DFT (PBEsol) run on hydroxylated (101) face of α-cristobalite SiO2 with 4.9 OH nm⁻² present as single silanols, band of the C-C stretch of CH bonded to two C and Hf (mixed with the bend of CH bonded to two C and Hf; C-C stretch of CH3 bonded to C; the highest in wavenumber of 3 such; 2 modes per cell) at the reacting site after the step O-H* + Hf(MeCp)2Me(OMe) → O-Hf(MeCp)2(OMe)* + CH4, in-plane cell area of 1.6 nm² (remark: not checked against measurements; another conformer than in r2SCAN+rVV10; the product may have lower forms; rough, from few k-points) finished: IIR per cell (in-plane, x + y) = 38 km/mol